Calculated properties

## FeVMoO7 (P-1)
r2SCAN+U results
B/G: 3.05
longitudinal speed of sound: 5.51 km/s
vt: 2.63 km/s
average sound speed v_avg: 2.96 km/s
θD: 362 K
κph,min: 1.0 W/m-K